compound & space group & system & functional & remark & result \\
\hline
freestanding (100)-oriented Hf$_{0.5}$Zr$_{0.5}$O$_{2}$ thin film 8 cation layers thick, cut from the ferroelectric orthorhombic Pca2_1 phase & - & polar axis [001], Hf planes alternating with Zr planes, O → 2 F substitution at a coverage of 2 per 26 Å² on each surface & r²SCAN+rVV10 & not checked against measurements & Δd_7,8/d$_{bulk}$ (cation layers counted from the positive-polarization face) 1.1 % \\
amorphous GeO2 & - & reaction Ge-O + H2 → Ge-H + H-O of one molecule with one Ge-O bond, at one 1.76 Å bond picked as typical, with the attacked Ge bonded to 4 O, and the leaving O to 2 Ge at an angle of 126° to the bond & PBE0-D3(BJ) on r²SCAN+rVV10 geometries & a learned potential made the glass; reducing the cations instead may be far more favourable & theoretical E$_{g}$(Γ) at the transition state 4.92 eV; theoretical E$_{g}$(Γ) of the product cell 5.73 eV \\
gas-phase dissociation AlH(NHMe) → Al(NHMe) + H & - & - & ωB97M-V//ωB97X-D3(BJ) & not checked against measurements & BDE at 0 K 1.64 eV \\
Hf-substituted wurtzite Al$_{0.67}$Sc$_{0.33}$N (cation-site fraction 18.8%) with compensating cation vacancies (cation-site fraction 6.25%) & - & stress-free, Al$_{20}$Sc$_{16}$Hf$_{9}$N$_{48}$ SQS supercell, one configuration, monodomain & r²SCAN+rVV10 & - & clamped-ion piezoelectric coefficient e33 -0.08 C/m2; internal-strain part of the piezoelectric stress constant e33 5.24 C/m2; clamped-ion component C33 of the elastic tensor 351 GPa \\
4H-SiC & - & (Ti$_\text{Si}$ + C$_\text{i}$) complex, 4H polytype, charge 0, Cs symmetry, local vibrational mode: the 2nd highest of 3, an asymmetric Si-C-Ti stretch & RPBE at r²SCAN's lattice & may lie within the host's longitudinal optical band & harm. freq. 970 1/cm \\
amorphous InGaZnO4 & - & H atom (neighbours Ga at 1.65 Å (which has 3 O), Zn at 1.75 Å (3 O); nearest O at 2.78 and 2.82 Å) at an O vacancy holding one H (charge +1; as H on metal; the missing O was bonded to 2 Ga and 1 Zn; nearest metals Ga at 1.8 Å, Zn at 1.8 Å, Ga at 2.9 Å, Zn at 3.8 Å and Ga at 3.9 Å) & r²SCAN & such values missed their lab check, which had only other elements; a learned potential made the glass & NQCC C_Q for ²H 0.070 MHz; asymmetry parameter η of the electric field gradient tensor 0.28 \\
monoclinic HfO2 & P21/c & Ta on Hf's site next to interstitial H, charge 0, C1 symmetry & PBEsol at r²SCAN's lattice & - & length of the defect's H-Ta bond 1.775 angstrom \\
decomposition of adsorbed Al(CH$_{3}$)$_{2}$ClF to adsorbed Al(CH$_{3}$)ClF and adsorbed CH$_{3}$ on Al/Rh-terminated RhAl(110) & - & - & r²SCAN+rVV10//rev-vdW-DF2 & the same calculation in rev-vdW-DF2 missed its lab check; an earlier saddle may be higher & barrier height from the adsorbed reactant to the transition state 0.09 eV \\